- MgAu3Zn4 (Immm, No. 71): DFT-r2SCAN ⟨q_Bader⟩(Mg) 1.63 e, ⟨q_Bader⟩(Au) -1.02 e, ⟨q_Bader⟩(Zn) 0.36 e